DFT results

Compound  Space group  System  experiment  Theory  Remark  Result
orthorhombic NiCu5  Cmmm, orthorhombic  pressurized to 5 GPa  -  PBEsol  -  volume 11 Å³ per atom
tetragonal Ru2NiCuAl2  P4mm, tetragonal  pressurized to 10 GPa  -  r2SCAN  -  calculated band gap 0.0 eV
Mg2GeO4  I-42d  +1.5% biaxial strain in the (001) plane  Mg2GeO4 (spinel, Fd-3m): optical gap 5.1 eV (film, spectroscopic ellipsometry)  PBEsol  -  calculated smallest direct gap 3.237 eV
rhombohedral Cd5SSeTe3  R3m, rhombohedral  -  -  rMGGAC  -  calculated smallest direct gap 1.290 eV
C3I3N3  R-3c  -  -  rVV10  doubtful  hole mass (harmonic mean over directions) 1.385 m_e
trigonal K2RuF6  P-3m1, trigonal  -  -  PBEsol  -  volume 15 Å³ per atom
tetragonal SrSnO3  P4/mbm, tetragonal  with the lattice vectors of CaSnO3  -  r2SCAN  -  onset of strong absorption (10 per μm) 4.827 eV; reflectance at 589 nm 10.61 %; refractive index at 589 nm 1.966; extinction coefficient at 589 nm 0.000; refractive index at 193 nm 2.276; extinction coefficient at 193 nm 0.281
tetragonal Nb4TaC4  I4/m, tetragonal  -  -  PBEsol  -  energy of formation -0.7 eV per atom
hexagonal ScP  P-6m2, hexagonal  uniaxially strained by -3% along [11-20]  unstrained ScP (Fm-3m): density 3.28 g/cm³ (X-ray)  r2SCAN  -  lattice constant c 3.356 Å; density 3.266 g/cm³; mean distance to the nearest neighbour 2.684 Å; shortest distance from P to its first shell of neighbours 2.684 Å; longest distance from P to its first shell of neighbours 2.707 Å; mean transverse strain 0.670 %
Cs2La2TeSe3  P3m1  +1% biaxial strain in the (11-20) plane  -  SevenNet-0+D3(BJ) (machine-learned potential)  -  volume 37 Å³ per atom
InAl3P4  Amm2  -  -  r²SCAN0  -  calculated smallest direct gap 3.033 eV
hexagonal Sc6RuSe2  P-62m, hexagonal  with the lattice vectors of Sc6RuTe2  -  PBEsol+DMFT  -  largest lasting moment of a d shell in the paramagnet 0.044 μB; largest instantaneous moment of a d shell 1.486 μB; mass enhancement of the quasiparticles 1.012
LaGeNO2  Pmma  -  -  r2SCAN  -  calculated band gap 0.0 eV
monoclinic MnSbS2Br  C2/m, monoclinic  -3% (001) biaxial strain, out-of-plane dimension fixed  -  r2SCAN  -  largest spin moment on one atom 4.455 μB; energy relative to the unstrained cell 15.51 meV/atom; mean in-plane stress, positive in tension -3.759 GPa
cubic Ba2UCoO6  Fm-3m, cubic  -  -  PBEsol+SOC  -  net moment 0.3 μB per atom
C4Cl3CoO4Si  R3  +1.5% uniaxial strain along [11-20], other dimensions held  -  rVV10  -  calculated smallest direct gap 3.421 eV
monoclinic NpSi2  C2/c, monoclinic  +4.5% (001) biaxial strain, out-of-plane dimension fixed  -  LDA  -  net moment 0.0 μB per atom
ZnSiN2  R3m  -  -  PBEsol  -  bulk modulus 185 GPa
cubic TiCo5  F-43m, cubic  +1.5% (001) biaxial strain  -  LDA  -  energy relative to the unstrained cell 5.378 meV/atom; mean in-plane stress, positive in tension 5.073 GPa
orthorhombic ScWB2  Amm2, orthorhombic  with the lattice vectors of TiWB2  -  r2SCAN  -  mean distance to the nearest neighbour 2.071 Å; mean distance from the Sc site to its 7 nearest neighbours 2.376 Å
trigonal MnHgSSe  P3m1, trigonal  -  -  MACE-MPA-0 (machine-learned potential)  not the ground state  energy of formation -0.3 eV per atom
orthorhombic NbRh2Co  Ama2, orthorhombic  -  -  HSE06  -  density of states within about 0.2 eV of the Fermi level 0.495 states/eV per atom
TiC  P63/mmc  -  -  PBEsol+DMFT  -  largest lasting moment of a d shell in the paramagnet 0.061 μB; largest instantaneous moment of a d shell 1.466 μB; mass enhancement of the quasiparticles 1.056
monoclinic Ca2IrAlO6  C2/m, monoclinic  with the lattice vectors of Ca2IrGaO6  -  r2SCAN  -  reflectance at 589 nm 22.05 %; refractive index at 589 nm 1.974; extinction coefficient at 589 nm 1.133; refractive index at 193 nm 2.024; extinction coefficient at 193 nm 0.495